AuGa4NiY2 (space group Amm2, orthorhombic)
functional: r²SCAN
partial DOS of Y 4d states at EF per eV and Y atom: 0.40
partial DOS of Ni 3d states at EF per eV and Ni atom: 0.26
partial DOS of Au 5d states at EF per eV and Au atom: 0.058
partial DOS of Ga 4s states at EF per eV and Ga atom: 0.017
partial DOS of Ga 4p states at EF per eV and Ga atom: 0.14

BiB2O4(OH) (space group P31)
functional: r²SCAN
absolute value of the nuclear quadrupole coupling constant of hydrogen: 0.252 MHz
highest H NQR frequency: 0.195 MHz

NbTcSi (space group P-62m)
functional: r²SCAN
⟨V_Bader⟩(Nb): 13.3 Å^3
⟨V_Bader⟩(Tc): 16.7 Å^3
⟨V_Bader⟩(Si): 14.2 Å^3

Na2PuO2Cl4 (space group C2/m)
functional: r²SCAN
formation enthalpy: -2.13 eV per atom

MgMoZr2 (space group P4/mmm, tetragonal)
functional: r²SCAN
V/N: 20.6 Å³ per atom

glaserite-type K3LuO8V2
functional: r²SCAN
E(VB) − E(VB−1): 0.00 eV

BaIn2PtSn (space group I4mm, tetragonal)
functional: r²SCAN
In 5p orbital occupancy per atom: 2.1
EF-referenced center of mass of the occupied In 5p partial DOS: -3.07 eV
Sn 5s orbital occupancy per atom: 1.5
EF-referenced center of mass of the occupied Sn 5s partial DOS: -7.18 eV
Sn 5p orbital occupancy per atom: 3.0
EF-referenced center of mass of the occupied Sn 5p partial DOS: -2.45 eV

IrNb14Ti (space group Cmmm, orthorhombic)
functional: r²SCAN
V/N: 17.6 Å³ per atom